At the r2SCAN level, substitutional In on the Rh site at the (111) intrinsic stacking fault in Rh (No. 225) (remark: this method missed its lab check) shows a Δγ per 1% of sites (dilute random solution estimate) of -9.6 mJ/m².
At the r2SCAN level, substitutional Al on the Cu site at the (111) intrinsic stacking fault in Cu (No. 225) (remark: this method missed its lab check) shows a Δγ per 1% of sites (dilute random solution estimate) of -4.7 mJ/m².
At the r2SCAN level, Sn on Pt's site at the intrinsic stacking fault on (111) in Pt (Fm-3m) (remark: this method missed its lab check) shows a Δγ per 1% of sites (dilute random solution estimate) of -7.2 mJ/m².
At the r2SCAN level, Ti_Os at the (0001) I2 stacking fault in Os (No. 194) (remark: this method missed its lab check) shows a Δγ per 1% of sites (dilute random solution estimate) of -15.2 mJ/m².
At the r2SCAN level, As solute atom at an Ru lattice site, coherent TB on (111), in Ru (No. 225) (remark: this method missed its lab check; the reference site may not be converged) shows a Δγ per 1% of sites (dilute random solution estimate) of 18.0 mJ/m².
According to r2SCAN, substitutional Fe on the Ag site at the (111) intrinsic stacking fault in Ag (No. 225) (remark: this method missed its lab check; an electronic state is unsure) has a Δγ per 1% of sites (dilute random solution estimate) of 0.8 mJ/m².
According to r2SCAN, substitutional Ga on the Al site at the (111) intrinsic stacking fault in Al (No. 225) (remark: this method missed its lab check) has a Δγ per 1% of sites (dilute random solution estimate) of -1.5 mJ/m².
At the r²SCAN (VASP) level, Sn on Au's site at the intrinsic stacking fault on (111) in Au (Fm-3m) (remark: this method missed its lab check) shows a Δγ per 1% of sites (dilute random solution estimate) of -4.1 mJ/m².
According to r2SCAN, Re_Ti at the (0001) I2 stacking fault in Ti (No. 194) (remark: this method missed its lab check; a lower structure may be missing) has a Δγ per 1% of sites (dilute random solution estimate) of -15.4 mJ/m².
At the r²SCAN (VASP) level, Si solute atom at an Ge lattice site, coherent TB on (111), in Ge (No. 227) (charge 0) (remark: not checked against measurements; no larger than its uncertainty) shows a Δγ per 1% of sites (dilute random solution estimate) of -0.2 mJ/m².
According to r2SCAN, Zn_Re at the (0001) I2 stacking fault in Re (No. 194) (remark: this method missed its lab check; the reference site may not be converged) has a Δγ per 1% of sites (dilute random solution estimate) of 10.3 mJ/m².
At the r2SCAN level, Ga solute atom at an Ir lattice site, coherent TB on (111), in Ir (No. 225) (remark: this method missed its lab check) shows a Δγ per 1% of sites (dilute random solution estimate) of -6.9 mJ/m².